crystal; space group; functional; lightness (L*); CIELAB a*; CIELAB b*; C* value in CIELAB color space
Ca₂IrCuAl₄ intermetallic; Amm2, orthorhombic; r2SCAN; 75; 6; 3; 7